Calculated properties

a-SiOCN (11 at.% H, Si$_{40}$O$_{40}$N$_{18}$C$_{10}$H$_{14}$ supercell), reaction Si-O + CH3OH → Si-OCH3 + H-O of one molecule with one Si-O bond, one 1.63 Å bond screened for a low transition-state energy, first shell of attacked Si: 4 O, of leaving O: 2 Si at 144° from the bond, before the molecule is introduced by r²SCAN+rVV10 (remark: the glass is a bond-switching model) → Bader charge on the attacked Si atom 3.26 e, leaving O Bader charge -1.63 e
CaF$_{2}$ [Fm$\bar{3}$m], sulfur in an interstitial position ($\mathrm{S_{i}}$), at the energy minimum of the migration path by DFT-PBEsol (remark: a rival form or path lies close; not checked against measurements) → lowest eigenvalue of the elastic dipole tensor in charge state +2, with the Fermi level at the VBM (positive for lattice expansion) 15.3 eV, second-largest principal value of the elastic dipole tensor P$_{ij}$ at q = +2 with the Fermi level at the valence band edge (positive sign for expansion) 15.3 eV, P$_{max}$(q = +2, E$_{F}$ = E$_{VBM}$), largest eigenvalue of the elastic dipole tensor (positive = expansion) 16.9 eV
TiSi2 [Fddd], free-standing 0.62 nm thick (010) film, with a the shortest axis and c the longest, 9 atomic layers, both faces Si-terminated and cut 0.72 Å above the next Ti layer, with 4.9 F atoms/nm² adsorbed in an ordered layer on the top face by PBEsol on rescaled r²SCAN geometries → density of states at the Fermi energy per conductor atom 0.334 states/(eV atom)
monoclinic HfO$_{2}$ [P2$_{1}$/c], copper-scandium pair ($\mathrm{Cu_{i}}$–$\mathrm{Sc_{Hf}}$), charge -1, spin 1/2, about C1 symmetry, nucleus: Hf with 7 O at 2.03 to 2.28 Å, 4.35 Å from the atom with the most spin by r²SCAN on HSE06 geometries (remark: this charge is never the stable one) → integrated spin magnetization in the atom's Voronoi volume 0.021 electrons